compound & space group & case & method & remark & result & lab value \\
\hline
Cu$_3$Al & No. 59 & - & LDA & - & density of states within about 0.2 eV of the Fermi level 0.317 states/eV per atom & - \\
W$_2$MoIrO$_8$ & No. 35 & - & r2SCAN & - & energy of formation -1.8 eV/atom & - \\
Cu6TaNbTe8 & P-42m & +1.6% biaxial strain in the (110) plane & PBEsol & - & volume 26 Å³/atom & - \\
PdNi & No. 187 & ferromagnetic configuration & PBE & - & calculated band gap 0.0 eV & - \\
face-centered cubic W & - & - & revTPSS & doubtful: the cell is unstable against strain in DFT & elastic constant C11 79.58 GPa; elastic constant C12 422.1 GPa; elastic constant C44 -141.4 GPa & - \\
Ba2MnAs2O9 & P21/m & - & PBE+U & - & net moment 0.2 μB/atom & - \\
InBSb$_2$ & No. 156 & - & PET-OMat-S (machine-learned potential) & - & shear modulus (Hill average) 16.23 GPa; Young's modulus (Hill average) 43.76 GPa; elastic constant C11 60.78 GPa; elastic constant C12 28.21 GPa; elastic constant C13 50.79 GPa; elastic constant C33 93.47 GPa & - \\
berthierite (FeSb2S4) & Pnma & -1.2% biaxial strain in the (001) plane & PBEsol & - & energy relative to the unstrained cell 2.454 meV/atom; mean in-plane stress, positive in tension -1.690 GPa & - \\
ordered Cd$_{0.5}$Hg$_{0.5}$Te & No. 115 & -1% uniaxial strain parallel to [100] & PBEsol & - & lattice constant c 6.533 Å; density 6.870 g/cm³; mean distance to the nearest neighbour 2.812 Å; shortest distance from Hg to its first shell of neighbours 2.818 Å; longest distance from Hg to its first shell of neighbours 2.820 Å; mean transverse strain 0.359 % & - \\
BaYMn$_2$O$_5$ & No. 123 & -1.2% uniaxial strain parallel to [001] & PBEsol & not the ground state & mean transverse strain -0.171 % & - \\
Pb2ZrSnO6 & Amm2 & - & PBE & doubtful: it includes the strain energy of another functional's geometry & energy of formation -1.9 eV/atom & - \\
ZrSiO$_4$ & No. 4 & - & PBEsol & - & mean electron mass 1.25 m_e & - \\
YScN$_2$ & No. 12 & -0.8% uniaxial strain parallel to [100] & PW91 & doubtful: the gap is so narrow that the bands may be crossed or inverted & calculated smallest direct gap 0.666 eV & - \\
ordered Ge$_{0.125}$Si$_{0.875}$ & No. 38 & +0.5% uniaxial strain parallel to [001] & CHGNet 0.3.0 (machine-learned potential) & - & energy relative to the unstrained cell 0.090 meV/atom; uniaxial stress, positive in tension 0.295 GPa & - \\
2H-SiC & No. 186 & biaxial ε$_∥$ = -1.5%, (0001) plane & LDA & - & hole mass (harmonic mean over directions) 0.747 m_e; energy relative to the unstrained cell 9.230 meV/atom; mean in-plane stress, positive in tension -9.922 GPa & unstrained SiC (alpha, wurtzite, P63mc): hole mass 1 m_e (300 K) \\
MgLa6Ga & P4/mmm & - & PBEsol & - & energy of formation -0.1 eV/atom & - \\